Q: What does rev-vdW-DF2 give for an isolated Sn adatom on the bare RuAl(110) surface?
A: The adatom–Ru bond length (shortest) at the lowest-barrier diffusion transition state is 2.58 Å, the zTS − z_top(clean) for the lowest-barrier hop is 2.30 Å, the Bader partial charge at the lowest-barrier hop's transition state is 0.25 e and the magnitude of the adatom's Hirshfeld magnetic moment (spin only) at the easiest hop's transition state is 0.00 μB.